Computed values

At the transition-state theory on rev-vdW-DF2//r2SCAN+rVV10 level, the reaction [C6H6N]* + Ru(tmm)(CO)3 → [C6H6N]Ru(tmm)(CO)2* + CO (Ru(tmm)(CO)3 = tricarbonyl(trimethylenemethane)ruthenium) at a full inhibitor layer of aniline (bound by aniline → C6H6N* + H*; 1.4 per nm²), less one molecule per cell, on amorphous SiO2 after drying, with exposed, strained Si and a free OH coverage of 1.4 per nm² (cell footprint 1.45 nm², gas pressure set to 10 Pa) (remark: not checked against measurements; an unconfirmed saddle; one patch of a glass that a learned potential made; the slab has a lower form; with estimated vibrations) shows a log10 of the rate constant from the adsorbed state in s⁻¹ at 250 °C of -7.0.
According to LAK on r2SCAN geometries, an In atom (neighbours O at 2.09, 2.10, 2.13, 2.25, 2.33 and 2.56 Å; nearest metal Zn at 3.21 Å; 3.46 Å from the defect) at interstitial H (charge 0; as H on metal; nearest metals Zn at 1.6 Å, Zn at 2.1 Å, Zn at 2.8 Å, Zn at 3.2 Å and In at 3.3 Å) in amorphous In-Ga-Zn oxide (In:Ga:Zn = 1:1:2) (remark: a learned potential made the glass; the structure isn't a minimum in HSE06; the isotropic part lacks core polarization; this form is never the stable one in HSE06) has a ¹¹⁵In hyperfine tensor average (A_xx + A_yy + A_zz)/3 of -25.4 MHz, an A_min(¹¹⁵In) (hyperfine principal value of smallest magnitude) of -24.9 MHz, a second-strongest principal hyperfine coupling to the indium-115 nucleus of -25.5 MHz and a ¹¹⁵In A-tensor principal value (largest by absolute value) of -25.8 MHz.
At the r²SCAN level, an O atom (bonded to 1 In and 3 Zn at 1.91 to 2.14 Å) in amorphous In-Ga-Zn oxide (In:Ga:Zn = 1:1:4) (defect-free, quenched sample 4) (remark: such values missed their lab check; a learned potential made the glass) shows a nuclear quadrupole coupling constant C_Q of ¹⁷O of -3.62 MHz and a η (EFG) of 0.33.
At the HISS level, H_i defect in amorphous In-Ga-Zn oxide, cation ratio In:Ga:Zn = 2:1:3 (N = 162 atoms, sample 6) (remark: a learned potential made the glass; the activation energy is too high, to judge by measurements) shows a migration energy for long-range transport measured from the global-minimum site, charge state +1 of 1.60 eV.
According to CCSD(T) with measured sublimation enthalpies and rev-vdW-DF2's formation energy of the solid, the reaction TaI5(g) + 9/2 SiH3N(CH3)2(g) → TaSi2(s) + 9/2 CH3NCH2(g) + 5/2 SiI2(g) + 9 H2(g) has a ΔH_rxn(298 K) of 7.58 eV.
According to r2SCAN with HSE06 band edges, carbon at an interstitial site (C(i)) in trigonal yttrium oxide fluoride (chemical potentials referenced to the elemental phases) (remark: a lower state may be missing; not checked against measurements) has a defect formation energy at mid-gap of 5.71 eV and a most stable charge state with the Fermi level at midgap of 1 e.
According to RPBE//r2SCAN+rVV10, the reaction MoCp2H2 → C10H11Mo* + H* (by C-H scission; MoCp2H2 = bis(cyclopentadienyl)dihydridomolybdenum) on pristine Pt(111) (in-plane cell area 1.07 nm²) (remark: r2SCAN+rVV10 missed its lab check on barriers; its electronic state is in doubt) has an apparent activation energy relative to the separated reactants of -0.14 eV.
According to GGA-PBEsol, the Σ17 (410)[001] symmetric tilt grain boundary in fcc Cu (remark: not checked against measurements) has a W_sep of 2.94 J/m^2.
According to ωB97M-V//ωB97X-D3(BJ), the gas-phase ion-pair formation e⁻ + GaMe2(OAc) → GaMe2⁺ + OAc⁻ + e⁻ (remark: not checked against measurements) has a 0 K thermochemical limit for the reaction of 7.73 eV.
According to a collision-limit estimate on r2SCAN-D4//PBE0-D3(BJ), the gas-phase reaction BF3(thf) → BF3 + THF (thf: tetrahydrofuran) (remark: not checked against measurements) has a maximum possible log10 k∞ at 200 °C, k∞ in s⁻¹ of 10.4, a maximum possible log10 k∞ at 300 °C, k∞ in s⁻¹ of 11.7 and a maximum possible log10 k∞ at 400 °C, k∞ in s⁻¹ of 12.7.
According to PBE0-D3(BJ)//ωB97X-D3(BJ), the gas-phase dissociative electron attachment e⁻ + 1,4-C6H4F2 → C6H4F⁻ (SMILES Fc1cc[c]cc1) + F (parent molecule: 1,4-difluorobenzene) (remark: not checked against measurements) has a 0 K thermochemical limit for the reaction of 4.23 eV.
According to HSE, an unsupported puckered SnS monolayer with two adjacent S atoms removed from the same plane (remark: an unsure charge correction; a charge is only barely stable; such values missed their lab check) has a double acceptor level (-/2-) above E_v of 1.75 eV, a double acceptor level (-/2-) below E_c of 0.49 eV and a vacuum-referenced (-1/-2) charge transition level of -3.46 eV.
According to r²SCAN, SnO2:Ta (P42/mnm, 4.17% of the Sn sublattice, [Ta] = 1.1×10²¹ cm⁻³) (neutral dopants in a periodic supercell, undoped r2SCAN lattice parameters, without SOC) (remark: not checked against measurements) has an electron Fermi energy (E_F − E_c) from the unperturbed host band structure at the same carrier concentration of 1.293 eV and a g(E_F) of the undoped host in the rigid-band model at equal electron concentration of 1.8e+21 per eV per cm³.
At the optB88-vdW//rev-vdW-DF2 level, atomic C coadsorbed with 3.9 preadsorbed O atoms per nm² on Ir(111) (slab cell with a surface area of 1.03 nm²) (remark: the same calculation in rev-vdW-DF2 missed its lab check on clean surfaces) shows a reaction energy of formation from gaseous CH4 and gaseous H2 of 1.79 eV and a change in adsorption energy relative to the clean surface (positive = weaker binding) of 0.34 eV.
According to r2SCAN ΔSCF on HSE06 geometries, an In atom (bonded to 5 O at 2.04 to 2.47 Å and 1 F at 2.19 Å; bonded to the added F; at the interface) at an O vacancy with added 2 F (charge 0; 2.0 Å into the amorphous InGaZnO4 from the interface) in a stack of a-SiO2 on a-InGaZnO4 (model 2) (remark: atoms' shifts narrowly missed their lab check; one small model of the interface) has an In 3d core-electron binding energy shift (ΔCEBE), zeroed at the interior average of the amorphous InGaZnO4 film without the defect of 0.33 eV.
At the ωB97X-D3(BJ) level, the reactant complex of the gas-phase protolysis HfCl4 + CH3OH → Hf(CH3O)Cl3 + HCl (singlet) shows a S − S(separated reactants) at 298 K and 1 bar of -138.4 J/(mol K) and a Hirshfeld charge of the first reactant fragment of -0.24 e.
At the r²SCAN level, HfO2 + 12.5 at.% Ga + 12.5 at.% Nb (cation basis), orthorhombic Pbca, antipolar (unstressed, disorder represented by a single Hf24Ga4Nb4O64 quasirandom cell) (remark: not checked against measurements) shows an E − E_Pca2_1 of 21.3 meV per formula unit.
According to r2SCAN with HSE06 band edges, platinum incorporated on the aluminum sublattice (Pt(Al)) in CuAu-ordered Ga0.5Al0.5As (space group P-4m2) (chemically ordered alloy) (remark: a charge may not be stable) has a q_max (stable charge states) of 2 e and a lowest stable charge state of -2 e.
According to LAK, Rh2Sb (space group Pnma) (r2SCAN-relaxed structure, b < a < c) has a resistivity–mean free path product for transport along a, constant-λ approximation of 27.0 ×10⁻¹⁶ Ω m², a ρ₀λ product along b (constant mean free path approximation) of 20.4 ×10⁻¹⁶ Ω m², a (ρ₀λ)_c, constant mean free path of 17.8 ×10⁻¹⁶ Ω m² and a product of bulk resistivity and electron mean free path ρ_0λ (constant λ, conductivity averaged over directions) of 21.1 ×10⁻¹⁶ Ω m².
According to DD-RSH-CAM, interstitial W in zinc-blende BP (space group F-43m) (remark: a lower state may be missing; spin-orbit coupling matters here, and is left out; less sure for a partly filled d or f shell; a charge may not be stable; this method missed its lab check) has a double donor level (2+/+) above E_v of 0.25 eV and a double donor level (2+/+) below E_c of 1.70 eV.
At the harmonic transition-state theory on rev-vdW-DF2 level, the reaction Ni(iPr-amd)2* → Ni(iPr-amd)* + iPr-amd* on Al/Ni-terminated NiAl(110) precovered with 0.6 iPr-amd per nm² (1.64 nm² cell, iPr-amd: N,N'-diisopropylacetamidinate) (remark: this method missed its lab check on clean surfaces' barriers; the barrier may be far too high, as the top wasn't joined to the reactant; any barrier to entering the layer is left out; no saddle, as the path falls straight to the products; may be too fast, as any rise to the separated fragments isn't counted) shows a common logarithm of the reaction probability per surface collision from the gas phase at 300 °C, layer blocking not included of -3.5.
At the B3LYP-D4/C-PCM with no outer waters level, [CrO3Cl]− in water (tetrahedral shape, 2S + 1 = 1) shows a zero-point vibrational energy (ZPVE) of 29.0 kJ mol⁻¹ and a coordination number of Cr of 4.
According to r2SCAN+rVV10//rev-vdW-DF2, the reaction Co(EtCp)2* → Co(cyclo[C(CHCH3)CHCHCHCH])(EtCp)* + H* on Co(0001) (remark: the same calculation in rev-vdW-DF2 missed its lab check) has a transition-state energy relative to the adsorbed reactant of 0.67 eV and an energy of the activated complex relative to the reactant in the gas phase of -1.17 eV.
According to r2SCAN+rVV10//rev-vdW-DF2, Mo(C6H6)(NH3)_ads → Mo(C6H6)_ads + NH3_ads on Mo2N(001) (β phase, Mo/N surface termination) (remark: this method puts whole depositions too far uphill; close to its periodic image, so may depend on the cell's size; the program warned about an electronic state) has a reaction energy relative to isolated adsorbed species, without coadsorbate interactions of 0.00 eV.